Computed values

1. Al1 Au1 Li1 Sc1 (F-43m): PET-MAD-S 1.6 (machine-learned potential) arithmetic mean of the Voigt and Reuss shear moduli 47.68 GPa, Hill Young's modulus E_H 121.5 GPa, second-order elastic constant C11 126.5 GPa, second-order elastic constant C12 71.60 GPa, second-order elastic constant C44 69.03 GPa, Poisson's ratio ν_H in the Hill approximation 0.275
2. ordered Cd0.4Hg0.6Te (R3m): PET-MAD-S 1.6+D3(BJ) (machine-learned potential) arithmetic mean of the Voigt and Reuss shear moduli 9.19 GPa, Hill Young's modulus E_H 25.65 GPa, second-order elastic constant C11 58.75 GPa, second-order elastic constant C12 34.16 GPa, second-order elastic constant C13 29.39 GPa, second-order elastic constant C33 64.70 GPa
3. ordered PbSnSe0.5S0.5Te (Pm): PBEsol arithmetic mean of the Voigt and Reuss shear moduli 27.35 GPa, Hill Young's modulus E_H 68.50 GPa, E_mix (ref. PbSnSTe and PbSnSeTe, both P21/m) 2.603 meV atom⁻¹, Poisson's ratio ν_H in the Hill approximation 0.253, aggregate compressional wave velocity V_P 3.366 km s⁻¹, transverse wave speed c_T in a polycrystalline solid 1.937 km s⁻¹
4. Al1 N2 Ti1 (P4/mmm): PET-OMAD-S (machine-learned potential) arithmetic mean of the Voigt and Reuss shear moduli 180.2 GPa, Hill Young's modulus E_H 427.7 GPa, highest zone-center phonon frequency of the computed cell 626.1 cm⁻¹, E_mix (ref. AlN and TiN, both Fm-3m) 160.2 meV atom⁻¹, Poisson's ratio ν_H in the Hill approximation 0.187, aggregate compressional wave velocity V_P 9.921 km s⁻¹; vs measured: Ti0.5Al0.5N (alloy): Young's modulus 450 GPa (film, approximate, sputtered coating, residual stress -1.5 GPa)
5. ordered Zn0.75Cd0.25CN2 (R-3m): PET-OMAD-S (machine-learned potential) arithmetic mean of the Voigt and Reuss shear moduli 27.76 GPa, Hill Young's modulus E_H 76.79 GPa, second-order elastic constant C11 136.7 GPa, second-order elastic constant C12 65.50 GPa, second-order elastic constant C13 80.97 GPa, second-order elastic constant C33 344.5 GPa
6. Ga1 Pb1 V4 (P4/mmm): SevenNet-l3i5 (machine-learned potential) arithmetic mean of the Voigt and Reuss shear moduli 47.25 GPa, Hill Young's modulus E_H 129.2 GPa, second-order elastic constant C11 213.2 GPa, second-order elastic constant C12 142.9 GPa, second-order elastic constant C13 126.7 GPa, second-order elastic constant C33 235.7 GPa
7. Pd1 Pt1 S2 (I4122): LDA arithmetic mean of the Voigt and Reuss shear moduli 27.78 GPa, Hill Young's modulus E_H 78.16 GPa, highest zone-center phonon frequency of the computed cell 461.8 cm⁻¹, E_mix (ref. PtS and PdS, both P42/mmc) -0.397 meV atom⁻¹, Poisson's ratio ν_H in the Hill approximation 0.407
8. F6 Na1 Rb2 Zn1 (Fm-3m): PBEsol arithmetic mean of the Voigt and Reuss shear moduli 21.26 GPa, Hill Young's modulus E_H 54.76 GPa, Poisson's ratio ν_H in the Hill approximation 0.288, aggregate compressional wave velocity V_P 4.155 km s⁻¹, transverse wave speed c_T in a polycrystalline solid 2.268 km s⁻¹, θ_D from elastic constants 305.4 K
9. Mo2 Si8 Ti1 W1 (Pmmm): PET-OMat-S (machine-learned potential) arithmetic mean of the Voigt and Reuss shear moduli 147.3 GPa, Hill Young's modulus E_H 349.4 GPa, Poisson's ratio ν_H in the Hill approximation 0.186, aggregate compressional wave velocity V_P 7.642 km s⁻¹, transverse wave speed c_T in a polycrystalline solid 4.747 km s⁻¹, θ_D from elastic constants 650.7 K
10. Nb1 O4 Y1 (I41/amd): PET-MAD-S 1.6+D3(BJ) (machine-learned potential) arithmetic mean of the Voigt and Reuss shear moduli 46.09 GPa, Hill Young's modulus E_H 124.1 GPa, second-order elastic constant C11 238.8 GPa, second-order elastic constant C12 71.93 GPa, second-order elastic constant C13 79.61 GPa, second-order elastic constant C33 274.7 GPa
11. PbHg2MgTe2S2 (C2): PBEsol arithmetic mean of the Voigt and Reuss shear moduli 8.41 GPa, Hill Young's modulus E_H 23.19 GPa, highest zone-center phonon frequency of the computed cell 327.2 cm⁻¹, Poisson's ratio ν_H in the Hill approximation 0.379, aggregate compressional wave velocity V_P 2.577 km s⁻¹, transverse wave speed c_T in a polycrystalline solid 1.138 km s⁻¹
12. Li3Lu3Zn2Ag (P-62m): SevenNet-l3i5 (machine-learned potential) arithmetic mean of the Voigt and Reuss shear moduli 16.34 GPa, Hill Young's modulus E_H 44.48 GPa, second-order elastic constant C11 69.36 GPa, second-order elastic constant C12 39.33 GPa, second-order elastic constant C13 49.14 GPa, second-order elastic constant C33 68.89 GPa